Computed values

Formula	System	Theory	Remark	Result
Al on Hf's site in a stack of orthorhombic Hf0.5Zr0.5O2 between TiN(111) electrodes with 5.6 more O per nm²	3.1 Å from the electrode's outer plane at interface 1, in the orthorhombic Hf0.5Zr0.5O2, at a site bonded to 7 O, 6.3×10¹³ per cm²	LAK	one site in one model; not checked against measurements	E_form at the electrode's EF, chemical potentials from fcc Al and hcp Hf 0.69 eV
interstitial nitrogen in a stack of amorphous HfO2 sandwiched between Pt(111) electrodes	separation of 0.9 Å from the electrode's top atomic plane facing interface 1, areal concentration 9.9×10¹³ cm⁻²	LAK	one site in one model; run without spin; not checked against measurements	E_f at the electrode's EF (N2 molecule reference) 0.84 eV